{"compound": "HfNbCN", "space_group": "R3m", "method": "DFT-r2SCAN", "DOS within ~0.2 eV of E_F [states/eV per atom]": 0.314, "mean magnitude of the group velocity on the Fermi surface [10⁵ m/s]": 6.917}
{"compound": "ordered Si₀.₅Ge₀.₄Sn₀.₁", "space_group": "Imm2", "method": "DFT-PBE", "unit cell dimension a [angstrom]": 4.022, "unit cell dimension b [angstrom]": 4.028, "length of lattice vector c [angstrom]": 28.50}
{"compound": "NaHS", "space_group": "P2₁/m", "system": "neutral V(Na), supercell size: 36 atoms, reference: pure elements", "method": "WC", "remark": "doubtful: it includes the strain energy of another functional's geometry", "E_f [eV]": 3.28}
{"compound": "ordered BeI₁.₅Br₀.₅", "space_group": "Cm", "method": "r2SCAN+D3(BJ)", "static dielectric constant": 4.4}
{"compound": "α-Ge₃N₄", "method": "HSE06@PBE", "computed largest E_g near the Fermi energy [eV]": 3.683, "computed ε(lowest unoccupied) − ε(highest occupied) [eV]": 3.683}
{"compound": "MnTe₂", "space_group": "Pa3̄", "observed": "ordered moment 5 μB (cubic, for Mn, 4.2 K)", "method": "DFT-PBE", "DOS within ~0.4 eV of E_F [states/eV per atom]": 0.720, "spin polarisation of the electronic states near the Fermi level [%]": -20.67, "maximum local spin moment [μ_B]": 3.441}
{"compound": "CoRu(112̄0) surface", "space_group": "R3̄m", "system": "film 7.7 angstroms in thickness", "method": "DFT (LDA)", "DOS within ~0.2 eV of E_F [states/eV per atom]": 1.625, "spin polarisation of the electronic states near the Fermi level [%]": -1.54, "maximum local spin moment [μ_B]": 1.319}
{"compound": "Al₃In₃Se₄S₂", "system": "2D slab", "method": "DFT-r2SCAN", "ΔE_mix vs. isostructural 2D In₃Se₂S and 2D Al₃Se₂S [meV per atom]": -10.75}
{"compound": "zinc blende ZnS(110) surface", "space_group": "F4̄3m", "system": "film 13.3 angstroms in thickness", "method": "DFT-PBEsol", "surface formation energy [J/m2]": 0.53}
{"compound": "beta-GaN", "observed": "band gap 3.23 eV (zincblende, direct, modulated photoreflectance)", "method": "GLLB-SC", "computed E_g^dir [eV]": 2.992}
{"compound": "ZrSSe", "space_group": "R3m", "system": "2D slab, 1L", "method": "PBE+D3(BJ)", "computed E_g^dir [eV]": 1.166}
{"compound": "ordered AlAs₀.₅Sb₀.₅(112̄0) surface", "space_group": "P3m1", "system": "film 6.3 angstroms in thickness", "method": "PBE+D3", "ionization energy [eV]": 5.12}
{"compound": "RhCo₂(101̄0) surface", "space_group": "P3̄m1", "system": "film 6.7 angstroms in thickness", "method": "DFT-PBEsol", "workfunction [eV]": 4.97}
{"compound": "Co₉S₈", "space_group": "I4/mmm", "system": "neutral V(S) (4-fold site), supercell of 34 atoms", "method": "DFT-PBE", "DOS within ~0.4 eV of E_F [states/eV per atom]": 0.693, "spin polarisation of the electronic states near the Fermi level [%]": -18.08, "net magnetic moment of the simulation cell (spin only) [μ_B]": 4.522, "maximum local spin moment [μ_B]": 1.207}
{"compound": "BN", "space_group": "P6̄m2", "system": "O(N) (site 1 of 2), site fraction 1/18", "method": "rev-vdW-DF2", "unit cell dimension a [angstrom]": 2.511, "length of lattice vector c [angstrom]": 6.406, "mean distance between the dopant and its 3 nearest neighbours [angstrom]": 1.498, "relative change in mean atomic volume [%]": -1.075}
{"compound": "Fe₂Ni", "system": "(101̄0)-oriented film, approximately 10 Å thick, {211} in cubic notation, with ruthenium replacing the outermost iron", "method": "PW91", "total magnetic moment per atom [μ_B/atom]": 1.52}